Simulation summary

crystal & space group & system & theory & result \\
\hline
tetragonal BaIr$_4$In$_6$ & I$\bar{4}$2m & (100) slab, d$_{slab}$ = 10.5 Å & r²SCAN+SOC & DOS near E$_F$ (about ±0.2 eV) 0.600 states/eV per atom \\
tetragonal VAgAl$_2$ & P4/mmm & - & DFT (r2SCAN) & DOS near E$_F$ (about ±0.2 eV) 0.356 states/eV per atom; mean carrier speed at the Fermi energy 4.352 10⁵ m/s \\
SrRh$_2$Zn & - & (11$\bar{2}$0) surface slab, approximately 11 Å thick, indexed in the unit cell of the ordered structure & hybrid DFT (HSE06) & DOS near E$_F$ (about ±0.2 eV) 0.478 states/eV per atom \\
rhombohedral SrAu$_6$Si & R$\bar{3}$m & (10$\bar{1}$0) slab, d$_{slab}$ = 3.9 Å & r²SCAN+rVV10 & DOS near E$_F$ (about ±0.2 eV) 0.263 states/eV per atom \\